DFT results

LAK ΔSCF on r2SCAN geometries predicts that an In atom (with a share of the trapped electrons; neighbours O at 2.20, 2.21 and 2.22 Å; nearest metal In at 2.81 Å; 2.24 Å from the defect) at an O vacancy (charge 0; the missing O was bonded to 3 In and 1 Ga; nearest metals In at 2.0 Å, Ga at 2.0 Å, In at 2.2 Å, In at 2.5 Å and Zn at 3.5 Å) in InGaZnO4 (amorphous, low density, 4.75 g/cm³) (remark: not checked against measurements; a learned potential made the glass) has a ΔEB(In 3d) with respect to the pristine-film In average of 0.28 eV.